Computed values

r2SCAN+rVV10 predicts that Sc2Al2AsS3 [Imm2] has an enthalpy of formation of -1.25 eV atom⁻¹.
rev-vdW-DF2 gives rhombohedral In4PAsSb2 [R3m] (remark: doubtful: it includes the strain energy of another functional's geometry) an enthalpy of formation of -0.10 eV atom⁻¹.
r2SCAN meta-GGA predicts that tetragonal MgSc3Pt2 [P4/mmm] has an enthalpy of formation of -0.93 eV atom⁻¹.
r2SCAN+D3(BJ)-ATM gives tetragonal LaRh2B2P [I4/mmm] an enthalpy of formation of -0.73 eV atom⁻¹.
HSE06 hybrid DFT gives CoAuAg2 [R3m] an enthalpy of formation of 0.02 eV atom⁻¹.
HSE06 hybrid DFT predicts that orthorhombic Pb4CGe3 [Amm2] has an enthalpy of formation of 0.50 eV atom⁻¹.
DFT-LDA gives Ba5SSe4 [Immm] (remark: doubtful: it includes the strain energy of another functional's geometry) an enthalpy of formation of -2.09 eV atom⁻¹.
rSCAN predicts that rhombohedral CaSrSTe [R3m] has an enthalpy of formation of -2.15 eV atom⁻¹.
PET-OMAD-S (machine-learned potential) gives WIr5Al4 [P4/mmm] an enthalpy of formation of -0.77 eV atom⁻¹.
PET-OMAD-S (machine-learned potential) gives orthorhombic Si2GeSn [Pmm2] an enthalpy of formation of 0.09 eV atom⁻¹.
DFT (PBEsol) predicts that Co5AlIn2 [I4/mmm] has an enthalpy of formation of 0.06 eV atom⁻¹.
HSE06 hybrid DFT gives orthorhombic Ir2CuAgAl4 [C222] an enthalpy of formation of -0.72 eV atom⁻¹.
r2SCAN+SOC predicts that rhombohedral CsK2Au3Bi2 [R-3m] has an enthalpy of formation of -0.44 eV atom⁻¹.
SevenNet-0 (machine-learned potential) predicts that Nb3Hg [Pm-3n] has an enthalpy of formation of 0.14 eV atom⁻¹.
DFT-LDA gives orthorhombic In2Ga3N2As3 [Imm2] (remark: doubtful: it includes the strain energy of another functional's geometry) an enthalpy of formation of -0.12 eV atom⁻¹.
PET-MAD-S 1.6 (machine-learned potential) predicts that tetragonal Zn4AuCu [P4/mmm] has an enthalpy of formation of -0.13 eV atom⁻¹.
DFT-LDA gives tetragonal Cu2CdSiS4 [I-42m] (remark: doubtful: it includes the strain energy of another functional's geometry) an enthalpy of formation of -0.60 eV atom⁻¹.
PET-MAD-S 1.6 (machine-learned potential) predicts that Ta5Pt3 [Cmmm] has an enthalpy of formation of -0.47 eV atom⁻¹.
r2SCAN meta-GGA gives orthorhombic MoPd3 [Pmmn] an enthalpy of formation of -0.05 eV atom⁻¹.
DFT (PBEsol) gives trigonal In3PSb2 [P3m1] an enthalpy of formation of -0.07 eV atom⁻¹.
r2SCAN meta-GGA predicts that rhombohedral RuAuBi2O6 [R3] (remark: doubtful) has an enthalpy of formation of -0.90 eV atom⁻¹.
DFT (PBEsol) predicts that tetragonal LuTi2InC [P4/mmm] has an enthalpy of formation of -0.54 eV atom⁻¹.
r2SCAN+rVV10 predicts that hexagonal Hf2Ti2Al3 [P6/mmm] has an enthalpy of formation of -0.46 eV atom⁻¹.
LAK predicts that hexagonal HfPd2Si [P63/mmc] has an enthalpy of formation of -0.57 eV atom⁻¹.